DFT results

According to rev-vdW-DF2, gaseous W2F8S2, the dimer of WSF4 (from the crystal with space group Pca21, 8 formula units per primitive cell) has a molecular dipole moment of 0.00 D and a lowest normal-mode frequency (harmonic) of 56 1/cm.
At the r2SCAN+rVV10 level, a cluster of 5 Rh atoms on the clean Ti termination of TiN(111) (lowest-energy structure found, unreacted with the surface) (remark: this method missed its lab check; a larger cell may hold a lower, longer shape; the program warned about an electronic state; the slab's magnetism may be an artefact) shows a binding energy per atom relative to isolated adatoms (positive = bound) of 0.24 eV and a detachment energy of one atom to an isolated adatom of 0.34 eV.
According to r2SCAN+rVV10, a shorted capacitor of wurtzite ZnO (0001) between Ta-ended TaN(111) electrodes (8 cation planes thick, rock-salt TaN strained to fit the film, single domain, planes counted from the interface that the polarization points away from) (remark: not checked against measurements; an interface reacted) has a local density of states at the Fermi energy in cation plane 1 of 0.26 per eV per cation, a local density of states at the Fermi energy in cation plane 2 of 0.017 per eV per cation, a local density of states at the Fermi energy in cation plane 3 of 0.0014 per eV per cation, a local density of states at the Fermi energy in cation plane 4 of 0.00011 per eV per cation, a local density of states at the Fermi energy in cation plane 5 of 0.00041 per eV per cation and a local density of states at the Fermi energy in cation plane 6 of 0.0064 per eV per cation.
At the ωB97X-D3(BJ) level, gaseous MoMeF3⁻ (quartet, anion of: trifluoro(methyl)molybdenum) shows a largest angle subtended at Mo by two F atoms of 133 degrees.
At the transition-state theory on CCSD(T)//ωB97M-V level, the gas-phase reaction BH2(vinyl) → BH3 + C2H2 (remark: not checked against measurements; the saddle lies below the separated products) shows a log10(k∞/s⁻¹) at 200 °C of -6.9, a log10(k∞/s⁻¹) at 300 °C of -3.4 and a log10(k∞/s⁻¹) at 400 °C of -0.9.
According to transition-state theory on rev-vdW-DF2//r2SCAN+rVV10, the reaction Ru(chd)(CO)3 → Ru(chd)(CO)2* + CO (Ru(chd)(CO)3 = tricarbonyl(1,3-cyclohexadiene)ruthenium) on methylated amorphous SiO2 (a model of SiOCH), with 2.8 Si-CH3 and 1.4 OH per nm² (1.45 nm² cell, gas at 10 Pa) (remark: not checked against measurements; one patch of a glass that a learned potential made; the slab may have a lower form; with estimated vibrations) has an Arrhenius activation energy for product desorption into the gas phase at 250 °C of 0.30 eV and a lg(k_des/s⁻¹) for gaseous product desorption, T = 250 °C of 11.7.
At the PBE0-D3(BJ)/SMD//B3LYP-D4 level, the aqueous cleavage of the Si-O bond of Si(CH3)-O at a corner of the cage Si4O6, whose other corners bear H (a cluster model of a low-k organosilicate) by OH⁻ (1 M etchant, 3 more waters treated explicitly, direct channel with no intermediate adduct, distinct from the lowest-lying path found) (remark: this method missed its lab check) shows a maximum Gibbs energy rise from the reactants or any minimum to a later transition state at 25 °C of 71.5 kJ/mol.
According to transition-state theory on r2SCAN+rVV10, tris(dimethylamino)silane adsorbed on bare Cu(111) surface (supercell area of 0.88 nm²) has an activation energy for molecular desorption from the Arrhenius equation at 250 °C of 1.08 eV, a log10 of the desorption prefactor of the molecularly adsorbed species in s⁻¹ at 250 °C of 19.0, a log10 k_des (k_des in s⁻¹) for desorption of the intact molecule at 150 °C of 6.1, a log10 k_des (k_des in s⁻¹) for desorption of the intact molecule at 250 °C of 8.6, a log10 k_des (k_des in s⁻¹) for desorption of the intact molecule at 350 °C of 10.3 and a log10 k_des (k_des in s⁻¹) for desorption of the intact molecule at 450 °C of 11.4.
At the optB88-vdW//rev-vdW-DF2 level, CNHC adsorbed on the Ni (111) facet (remark: the same calculation in rev-vdW-DF2 missed its lab check) shows a ΔEf (vs. CH₄(g), NH₃(g), H₂(g)) of 4.22 eV.
According to ωB97M-V//ωB97X-D3(BJ), gaseous ZnF(OH) (name: fluoro(hydroxo)zinc) has a Zn 4s contribution to the orbital occupied by the extra electron at the optimized anion geometry of 59 %, an O 2p contribution to the orbital occupied by the extra electron at the optimized anion geometry of 8 %, a F 2p contribution to the orbital occupied by the extra electron at the optimized anion geometry of 6 %, a fraction of the excess-electron orbital not spanned by the occupied free-atom shells at the anion equilibrium geometry of 23 % and an rms radius of the anion orbital holding the extra electron after geometry relaxation of 2.0 Å.
According to r2SCAN-D4//ωB97X-D3(BJ), gaseous Sn(SiCl3)Cl3 (name: trichloro(trichlorosilyl)tin) (remark: not checked against measurements) has a vertical ionization potential of 10.08 eV, an adiabatic IP of 9.59 eV, an EA (vertical) of 0.98 eV, an adiabatic electron affinity Eea of 2.48 eV and an E(neutral) − E(anion) at the anion's equilibrium geometry of 3.57 eV.
At the TASK level, N replacing O, plus added F, near the interface of an amorphous Al₂O₃ layer on amorphous InGaZnO₄ (within non-crystalline InGaZnO₄, 6.5 Å from interface no. 1) (remark: one site in one model; a metastable level in HSE06; the glass itself may hold the carrier; includes a wider rearrangement of the stack; the same calculation in HSE06 missed its lab check) shows a trap energy ET − EV for the 0/-1 transition, with respect to the a-InGaZnO₄ valence band of 1.63 eV.
According to rev-vdW-DF2, SiH2N(CH3)2 adsorbed on Si-terminated tetragonal WSi2(112) has a d_min(N–Si), adsorbate N to surface Si of 1.89 Å, a shortest bond between an Si atom of the adsorbate and an Si atom of the surface of 2.56 Å, a d_min(Si–W), adsorbate Si to surface W of 2.58 Å, a C–N bond length in the adsorbate of 1.48 Å, a N–Si bond length in the adsorbate of 2.04 Å and a Si–H bond length in the adsorbate of 1.50 Å.
At the HSE06 on r2SCAN+rVV10 geometries level, Bi in place of Pb at the 180° domain wall on (100) in tetragonal PbTiO3 (with a and b clamped to SrTiO3, charge +1, defect at (0, 0, 0) of the non-polar parent's cell, one defect per 65 Å² of wall, wall moving held flat) (remark: not checked against measurements; may not be converged with the cell's length) shows a DW migration barrier, defect-free, same wall area of 0.402 eV.
At the r2SCAN meta-GGA level, a Ga atom (bonded to 5 O and 1 H; to 5 O without the defect; 2.03 Å from the defect) at interstitial H (charge -1; as H on metal; nearest metals Zn at 1.8 Å, Zn at 2.0 Å, Ga at 2.0 Å, Ga at 2.8 Å and Zn at 3.1 Å) in amorphous InGaZnO4 (cooled at 3 K/ps) (remark: such values missed their lab check; a learned potential made the glass; usually not the lowest form at this charge) shows a ⁷¹Ga quadrupole coupling constant (C_Q) of 13.0 MHz and an asymmetry ηQ of the quadrupole coupling tensor of 0.40.
At the r2SCAN+rVV10 level, a substrate-free HfO₂ film with a thickness of 2 cation layers, cut parallel to the (001) plane of the polar Pca21 crystal (polar axis ∥ c, H₂O adsorbed on both sides (2 per side per 26 Å² cell), the positive side losing 1 H⁺ per cell to the negative side) (remark: not checked against measurements) shows an E_surf (mean of both faces, relative to the crystal and free H2O at 0 K) of -0.2 J m-2, a total energy referenced to the bulk monoclinic (P21/c) crystal and isolated H₂O molecules at T = 0 K of -101.7 meV per cation and an E(parent bulk) − E(monoclinic P21/c bulk) of 44.8 meV per cation.
At the r2SCAN+rVV10//rev-vdW-DF2 level, the reaction Rh(hfac)* → Rh(CF3C(O)CC(CF3)O)* + H* on Rh(211) (hfac: hexafluoroacetylacetonate) (remark: this method puts whole depositions too far uphill; the slab's lower magnetic state isn't used) shows an energy change of the surface reaction, each species adsorbed on its own of 0.08 eV.
At the r2SCAN+rVV10 level, sphalerite-type AlN with Sc occupying 4.17% of the cation sublattice (stress-free, Al₄₆Sc₂N₄₈ SQS supercell, one configuration) shows an effective coordination of Al atoms of 4.0, a mean Al bond length of 1.893 Å, an effective coordination of Sc atoms of 4.0, a mean Sc bond length of 2.047 Å, an effective coordination of N atoms of 4.0 and a mean N bond length of 1.897 Å.
According to r2SCAN meta-GGA, an In atom (bonded to 6 O; 3.40 Å from the defect) at an O vacancy holding two H (charge 0; as two H on metals; the missing O was bonded to 4 In; nearest metals In at 1.8 Å, In at 2.4 Å, In at 2.5 Å, In at 3.1 Å and In at 3.7 Å) in amorphous In2O3 (remark: such values missed their lab check, which had only other elements; a learned potential made the glass; the sign means little, as η is near 1) has a ¹¹⁵In quadrupole coupling C_Q (eQV_zz/h) of 89 MHz and an asymmetry ηQ of the quadrupole coupling tensor of 0.93.
According to PW6B95-D3(BJ)//ωB97X-D3(BJ), the pre-reactive complex of the abstraction Al(C₂H₅)₃ + CH₃ → Al(CH₃CH)(C₂H₅)₂ + CH₄ in the gas phase (multiplicity = 2) (remark: not checked against measurements) has a H − H(separated reactants) at 298 K of -32.6 kJ/mol.
At the r2SCAN-D4//PBE0-D3(BJ) level, the gas-phase reaction TiCp2Me2 + NH3 → TiCpMe2(NH2) + CpH (remark: not checked against measurements) shows an enthalpy of reaction at 298 K of 64.7 kJ/mol.
According to PBEsol ΔSCF on r2SCAN+rVV10 geometries, a surface Ru atom (bonded to 9 Ru, and to Mo of the adsorbate; 0.1 Å above the adsorbate-free surface's top heavy atom) beside the adsorbed product of the step MoF6 → MoF5* + F* on bare Ru(0001) (coverage 0.99 per nm²) (remark: its lab check passed, but had no case like this; the product may have lower forms) has a Ru 3d5/2 core-electron binding energy (CEBE) from EF on a scale anchored to one measured line of 279.92 eV and a XPS chemical shift of Ru 3d5/2 from the substrate component of -0.07 eV.
At the r2SCAN-D4//ωB97X-D3(BJ) level, the gas-phase dissociative ionization e⁻ + SF2Cl → SFCl + F⁺ + 2 e⁻ (remark: not checked against measurements) shows a thermodynamic threshold energy at 0 K of 20.06 eV.
According to r2SCAN+rVV10//rev-vdW-DF2, the reaction ring-C6* → chain-C6* on Si-terminated C54-TiSi2(111) (chain-C6: a chain of bare carbon atoms, ring-C6: a ring of bare carbon atoms) (remark: the same calculation in rev-vdW-DF2 missed its lab check; the surface itself rearranges) has an energy barrier for the surface reaction from the adsorbed initial state of 1.14 eV.
According to r2SCAN meta-GGA, a substitutional niobium impurity at the lanthanum site (NbLa) in hexagonal La₂O₃ (space group P-3m1, no. 164) has a nearest-neighbour Nb–O distance, charge state -2 of 1.90 Å and a niobium displacement from the lattice site in the -2 charge state of 0.69 Å.
At the transition-state theory on r2SCAN+rVV10 with PBEsol's prefactor level, a Cu monomer on W(211) (remark: this method missed its lab check on barriers; the program warned about an electronic state; the slab's magnetism may be an artefact) shows a single-path hopping rate in the second most favourable direction at 25 °C of 0.00039 s⁻¹, a single-path hopping rate in the second most favourable direction at 100 °C of 0.59 s⁻¹, a single-path hopping rate in the second most favourable direction at 250 °C of 2500 s⁻¹ and a single-path hopping rate in the second most favourable direction at 400 °C of 250000 s⁻¹.
According to B2GP-PLYP-D3(BJ)//ωB97X-D3(BJ), the gas-phase dissociative electron attachment e⁻ + SnCl4(NMe3) → SnCl3(NMe3)⁻ (as loosely held pieces) + Cl (remark: not checked against measurements) has a thermodynamic threshold energy at 0 K of 0.02 eV.
At the r2SCAN+rVV10 level, the reaction HF(g) → HF(surface, split or whole) on β-Si₃N₄(10-10) with 6.8 HF/nm² adsorbed on the bare surface (cell area 1.32 nm²) (remark: not checked against measurements; a rebuilt layer, which a real surface needn't reach) shows an integral reaction energy at this coverage, averaged from zero coverage of -3.46 eV and an average ΔE of reaction over the coverage range from 4.5 per nm² to the present coverage of -0.99 eV.
At the rev-vdW-DF2 level, surface decomposition of SiCl₂I* to SiCl₂* + I* on the Si termination of Mo₃Si(110) (remark: not checked against measurements) shows an energy change of the surface reaction, each species adsorbed on its own of 0.00 eV.
At the PBE0-D3(BJ) on r2SCAN+rVV10 geometries level, the reaction Si-N + H2S → Si-SH + H-N of one molecule with one Si-N bond in a-SiN:H with 20 at.% H (Si₄₄N₆₂H₂₆ model) (at one 1.79 Å bond picked for a low transition state, for a low product and as typical, with the attacked Si bonded to 1 H and 3 N, and the leaving N to 1 H and 2 Si at angles of 109° and 136° to the bond) (remark: the glass is a bond-switching model) shows a calculated Eg(Γ) before the molecule arrives of 6.19 eV, a calculated Eg (supercell, Γ, pre-reaction complex) of 6.03 eV, a calculated zone-center band gap of the transition-state supercell of 5.95 eV and a calculated HOMO–LUMO gap of the product cell at Γ of 6.00 eV.
At the r2SCAN-D4/SMD//B3LYP-D4 level, the aqueous cleavage of the Si-O bond of Si(OSiH3)2(CH3)-OSiH3 (a cluster model of a low-k organosilicate) by two HF (3 further explicit waters, etchant at 1 mol/L, its parts already together, direct path with no adduct) (remark: this method missed its lab check; the change with temperature is unreliable) shows a log₁₀(k_TST/s⁻¹) per bond (80 °C, [preassociated etchant] = 1 M) of 1.4.
According to HSE06 hybrid DFT, an interstitial phosphorus atom (Pᵢ) in hexagonal BN (remark: a lower state may be missing; this method missed its lab check on levels) has a 300 K emission peak width (FWHM) for capture of a VBM hole by the -1 charge state of 0.64 eV.